Computed values

formula & symmetry & system & method & remark & result \\
\hline
interstitial H near the interface of amorphous Al2O3 on amorphous In3GaZn2O8 & - & 3.6 Å into the amorphous In3GaZn2O8 from interface 2, bonded to 1 O at charge +1, bonded to 1 In + 1 Zn at charge -1 & HISS & one site in one model; one charge is only metastable; the glass itself may hold the carrier; the same calculation in HSE06 missed its lab check & transition level above valence band of amorphous In3GaZn2O8 (+1/-1) 3.44 eV \\
an isolated pair of neutral Y and Ag atoms & - & lowest electronic state found, classical scattering by the repulsive part of the potential, by centre-of-mass energy & scalar-relativistic MP2 & not checked against measurements; less sure, as one determinant describes the pair poorly & momentum-transfer cross section (at 100 eV) 4.78 Å²; momentum-transfer cross section (at 300 eV) 3.09 Å²; momentum-transfer cross section (at 1000 eV) 1.78 Å²; momentum-transfer cross section (at 3000 eV) 0.942 Å² \\
zinc-blende InP & F-43m & Na on In's site, in its lowest form at each charge & DD-r²SCAN & - & isotropic principal value of the elastic dipole (positive if it expands the crystal) (charge -2, Fermi level at the valence band top) 3.1 eV \\
interstitial H in amorphous In-Ga-Zn oxide (In:Ga:Zn = 3:1:1) & - & 168-atom sample no. 2 & r²SCAN + transition-state theory & a learned potential made the glass; the activation energy is too high, to judge by measurements & activation energy of the defect's diffusivity (charge +1, 100 to 400 °C) 1.21 eV; log10 of the diffusivity's Arrhenius prefactor in cm²/s (charge +1, 100 to 400 °C) -1.7 \\